Simulation summary

When L12 CoPt3 (+2% biaxial strain in the (110) plane) is calculated with AM05, the DOS near E_F (about ±0.2 eV) is 1.427 states/eV per atom, the ⟨v_F⟩ is 3.165 10⁵ m/s, the DOS spin polarization near E_F is -42.44 %, the maximum local spin moment is 1.947 μB, the E_strain is 15.86 meV atom⁻¹ and the mean in-plane stress (negative in compression) is 8.944 GPa. In the lab, unstrained CoPt3 (L1_2 ordered, Pm-3m) shows an ordered moment of 1.64 μB (for Co, bulk, chemically ordered, polarized neutron scattering).

We ran HLE17 on CuO2F (C2221) (-3% biaxial strain in the (001) plane, other dimensions held) and found that its DOS near E_F (about ±0.2 eV) is 0.180 states/eV per atom.

We ran HSE06 hybrid DFT on Mn2SnGe (No. 107) and found that its DOS near E_F (about ±0.2 eV) is 0.269 states/eV per atom and its ⟨v_F⟩ is 2.540 10⁵ m/s.

When MgLuAg2 (No. 123) is calculated with DFT (PBEsol), the DOS near E_F (about ±0.2 eV) is 0.509 states/eV per atom, the ⟨v_F⟩ is 6.641 10⁵ m/s, the arithmetic mean of the Voigt and Reuss shear moduli is 30.06 GPa, the Hill-averaged Young's modulus is 79.49 GPa, the C11 is 92.44 GPa and the C12 is 62.04 GPa.

When HfRu3C (Pm-3m) (-1.6% biaxial strain in the (110) plane) is calculated with DFT (PBEsol), the DOS near E_F (about ±0.2 eV) is 0.273 states/eV per atom, the E_strain is 12.84 meV atom⁻¹ and the mean in-plane stress (negative in compression) is -9.830 GPa.

When anti-CdI2-type ditantalum carbide (-3% biaxial strain in the (10-10) plane) is calculated with SCAN, the DOS near E_F (about ±0.2 eV) is 0.216 states/eV per atom.

We ran MGGAC on CrPt6Cu (No. 225) and found that its DOS near E_F (about ±0.2 eV) is 1.083 states/eV per atom, its DOS spin polarization near E_F is 13.24 % and its maximum local spin moment is 3.377 μB.

We ran DFT-LDA on Nb4Au3 (P6/mmm) and found that its DOS near E_F (about ±0.2 eV) is 0.940 states/eV per atom.